DFT results

Within HSE06@PBE, zinc-blende InP [F-43m] is found to have a calculated band gap E_g of 1.3 eV. Measurements on it find a band gap of 1.29 eV (298 K).
The (11-20) surface plane of Hf3N2 [R3m] (4.8 Å film) was studied in PBE, where its calculated band gap E_g equals 0.0 eV.
Mg4SnGeSi2N8 [P1] was studied in RPBE+D3, where its direction-averaged hole mass m_h (harmonic mean) equals 1.998 m0.
Within rev-vdW-DF2, an ultrathin sheet of HfSTe [P3m1] (1 layer) is found to have an E_f of -1.2 eV atom⁻¹.
A neutral S vacancy (site 3 of 3) in a sheet of W4SeS7 (36-atom cell) was studied in LDA, where its calculated widest gap in the density of states around E_F equals 1.375 eV and its calculated energy separation between the highest filled and lowest empty states equals 1.375 eV.
The neutral indium vacancy (site 2 of 2) in InGaAlN3 [P3m1] (36-atom cell, from the pure elements) was studied in PBE, where its formation energy equals 5.4 eV.
A (0001) film of CoNi2 (about 12 Å thick ({111} on the underlying cubic axes), with Pt for the outermost Ni) was studied in optB88-vdW, where its N(E) within ~0.2 eV of E_F equals 1.129 states/eV per atom, its spin polarization ratio near the Fermi energy equals -69.99 % and its largest local magnetic moment (spin contribution) equals 1.751 μ_B.
Within SCAN, MnFe2Pt3Ni6 [Pmm2] is found to have a N(E) within ~0.4 eV of E_F of 0.506 states/eV per atom, a spin polarization ratio near the Fermi energy of -37.58 % and a largest local magnetic moment (spin contribution) of 3.800 μ_B.